Computed values

Within DFT-HSE06, the NiPt₂CoFe₄(110) surface [P4mm, tetragonal] (t_film = 9.4 Å) is found to have a net magnetization of 2.1 Bohr magnetons per atom. A F_{H} center in AlIrCeH₂ [P6₃/mmc, hexagonal] (sublattice concentration 1/12) was studied in DFT-r2SCAN, where its electronic density of states near the Fermi level (within about 0.4 eV) equals 0.892 states/eV per atom, its spin polarisation near the Fermi level equals 50.68 % and its largest local magnetic moment (spin contribution) equals 0.950 μ_B. Within r2SCAN+rVV10, IrFeB [Fdd2, orthorhombic] is found to have an electronic density of states near the Fermi level (within about 0.4 eV) of 0.472 states/eV per atom, a spin polarisation near the Fermi level of -53.92 % and a largest local magnetic moment (spin contribution) of 2.973 μ_B. the Sc₂S₃(010) surface [Fddd, orthorhombic] (t_film = 5.1 Å) was studied in DFT-r2SCAN, where its surface energy γ equals 0.5 J/m². Within DFT-HSE06, a neutral V_{Se} center (site 3 of 3) in Ba₂Se₃ [Cmc2₁, orthorhombic] (30-atom supercell) is found to have a theoretical maximum gap around the Fermi energy of 2.349 eV and a theoretical HOMO-LUMO energy gap ΔEHL of 2.349 eV. A neutral V_{O} center (next to 1 Mn and 2 Ti) in MnTiO₄ [P2₁/c, monoclinic] (36-atom cell, μi = μi(pure element)) was studied in r2SCAN+rVV10 (remark: doubtful: it includes the strain energy of another functional's geometry), where its E_f equals 3.9 eV. ReRb₂Br₆ [Fm-3m, cubic] was studied in HISS (remark: not the ground state), where its net magnetization equals 0.3 Bohr magnetons per atom. the Zn₃ScMg(001) surface [Cmcm, orthorhombic] (t_film = 4.3 Å) was studied in DFT-PBEsol, where its surface energy γ equals 1.3 J/m².